First-principles data

We ran r²SCAN+rVV10 on amorphous Se41Ge23Sb18Si18 (remark: a learned potential made the glass) and found that its ρ is 4.394 g cm⁻³, its Young's modulus of elasticity is 28.3 GPa, its average atomic coordination is 3.02, its mean bond length is 2.479 Å and its formation energy E_f is -0.132 eV atom⁻¹.
When amorphous Y2O3-BaO (molar ratio 53.8:46.2) is calculated with r²SCAN with HSE06's shift (remark: a learned potential made the glass), the calculated E_Tauc is 4.54 eV and the n (λ = 633 nm) is 1.951.
When amorphous SiO2-La2O3-B2O3-GeO2 (molar ratio 62.5:13.1:11.9:12.5) is calculated with r²SCAN with HSE06's shift (remark: a learned potential made the glass), the n (λ = 633 nm) is 1.653.
When amorphous Ta48Hf29Mg23 oxide is calculated with r²SCAN with HSE06's shift (remark: a learned potential made the glass), the calculated E_Tauc is 4.82 eV and the n (λ = 633 nm) is 2.058.
We ran r2SCAN on amorphous Ta67La33 oxide (remark: a learned potential made the glass) and found that its static dielectric constant is 17.8.
When amorphous Si0.64Ta0.36O1.23N0.63 is calculated with HSE06 (remark: a learned potential made the glass), the calculated bandgap energy with band tails included is 3.23 eV.
We ran r2SCAN on amorphous Te39Se34Ge27 (remark: a learned potential made the glass) and found that its static dielectric constant is 14.0.
When amorphous Al46Hf21Ti18Mg15 oxide is calculated with r2SCAN (remark: a learned potential made the glass), the static dielectric constant is 15.7.